DFT results

WAg (space group Pm$\bar{3}$m), at 9 GPa; r2SCAN+SOC; DOS near E$_{F}$ (about ±0.2 eV) 1.133 states/eV per atom; ⟨v$_{F}$⟩ 3.766 10⁵ m/s